MnBr3 (P-1) / r2SCAN+U+rVV10 shifted to the HSE06 gap / refractive index at long wavelengths: 2.51 / electronic permittivity: 6.28 / refractive index at 589 nm: 2.27 / birefringence at long wavelengths: 0.847 / birefringence at 589 nm: 0.714 / onset of direct absorption at 1 per μm: 1.50 eV
orthorhombic HfGa3Al2 (Cmmm) / DFT-r2SCAN / plasma frequency: 5.61 eV / rms Fermi velocity: 7.10 ×10⁵ m/s / resistivity times mean free path: 12.2 ×10⁻¹⁶ Ω m² / lowest plasma frequency: 4.93 eV / highest plasma frequency: 6.24 eV / resistivity times mean free path along best axis: 9.61 ×10⁻¹⁶ Ω m²
triclinic AuIn3O6 (P-1) / DFT-r2SCAN / elastic constant (C11): 243 GPa / elastic constant (C12): 111 GPa / elastic constant (C13): 131 GPa / elastic constant (C22): 370 GPa / elastic constant (C23): 126 GPa / elastic constant (C33): 237 GPa
orthorhombic Sc6MgPd5 (Immm) / DFT-r2SCAN / mean Bader charge (Sc): 1.52 e / mean Bader charge (Mg): 1.23 e / mean Bader charge (Pd): -2.08 e